In2AlPd9 in Immm / AM05 (remark: doubtful: it includes the strain energy of another functional's geometry) / formation energy -0.51 eV/atom
LiBC in P-6m2 / r²SCAN / formation energy -0.49 eV/atom
Ni2LaMgAs2 in P-3m1 / RPA@r2SCAN / formation energy -0.83 eV/atom
NaLi2SeCl in I4mm / LDA / formation energy -1.43 eV/atom
ordered Ba0.5Sr1.5Pd2Ag in C2 / AM05 / formation energy -0.50 eV/atom
PdY3Ba in Pm-3m / r²SCAN / formation energy -0.24 eV/atom
Cu3Ir in P63/mmc / PBEsol / formation energy 0.17 eV/atom
ordered CuGaTe1.5S0.5 in C2 / r²SCAN / formation energy -0.41 eV/atom